DFT results

When the (101) surface of MgBeSi2P4 (space group I-4) (ending in half a plane of Mg over P and Be) is calculated with DFT-r2SCAN, the vacuum work function is 4.46 eV.

When the point defect Sb_{i} in antimony thiophosphate (SbPS4) (space group #2) is calculated with DFT-HSE06 (remark: further charges may be stable), the (0/+3) thermodynamic transition level above the valence band edge is 1.46 eV, the (0/+3) thermodynamic transition level below the conduction band edge is 1.29 eV, the (−1/0) thermodynamic transition level above the valence band edge is 1.58 eV and the (−1/0) thermodynamic transition level below the conduction band edge is 1.16 eV.